According to RPBE, B diffusion along the Σ5 (001) twist GB in fcc Ir (remark: the same calculation in r2SCAN missed its lab check; may depend on the cell's width) has an E_m(B_i) along [310] of 1.56 eV.
According to GGA-PBEsol, B diffusion along the Σ3 (110) twist grain boundary in bcc W (remark: the same calculation in r2SCAN missed its lab check) has an E_m(B_i) along [1-12] of 1.95 eV and an E_m(B_i) along [1-1-1] of 2.50 eV.
According to r2SCAN meta-GGA, B diffusion along the coherent interface of W(001) with TiN(001) (matched at 1:1 surface cells, rotated by 0°, TiN strained by 5.9% and 5.9%) (remark: this method missed its lab check; an idealized interface) has an E_m(B_i) along [010] of 2.39 eV and an E_m(B_i) along [-100] of 2.39 eV.
According to GGA-PBEsol, B migration along the Σ9 (114)[1-10] symmetrical tilt grain boundary in fcc Rh (remark: the same calculation in r2SCAN missed its lab check) has an E_m(B_i) along [1-10] of 0.99 eV and an E_m(B_i) along [22-1] of 2.27 eV.